DFT results

Calculations on interstitial H near the interface of amorphous HfO2 on amorphous SiO2 (0.8 Å into the amorphous SiO2 from interface 1, bonded to 1 O at charge +1, bonded to 1 Hf at charge -1) with HISS (remark: one site in one model; a metastable level in HSE06; includes a wider rearrangement of the stack; the H stays a proton, with its electrons on the stack's own atoms; not converged with the cell's size; the same calculation in HSE06 missed its lab check) yield an E(0/-1) − E$_{V}$, with E$_{V}$ of amorphous HfO$_{2}$ of 2.91 eV.